Calculated properties

Crystal	Space group	Functional	Formation enthalpy [eV per atom]
Sr₂SeI₂	P3̄m1, No. 164	rVV10	-2.07
Rb₂TeBr₄	I4/mmm, No. 139	HSE06	-1.29